Simulation summary

## amorphous In-Ga-Zn oxide (In:Ga:Zn = 2:1:1), Zn atom (bonded to 4 O at 1.92 to 2.06 Å), defect-free, quenched sample 6
r2SCAN meta-GGA results
remark: such values missed their lab check; a learned potential made the glass
quadrupole coupling C_Q of ⁶⁷Zn: 13.3 MHz
field-gradient asymmetry η: 0.78

## amorphous In-Zn oxide (In:Zn = 1:1), Zn atom (bonded to 4 O; 3.37 Å from the defect) at an O vacancy holding one H (charge -1; as H on metal; the missing O was bonded to 1 In and 3 Zn; nearest metals Zn at 1.8 Å, Zn at 2.1 Å, In at 2.2 Å, Zn at 2.4 Å and Zn at 3.3 Å)
HSE06 on r²SCAN geometries results
remark: such values missed their lab check; a learned potential made the glass; it may ionize in a larger cell; metals trap two of the electrons, and in HSE06 such forms are almost never as stable as charge +1
quadrupole coupling C_Q of ⁶⁷Zn: -11.4 MHz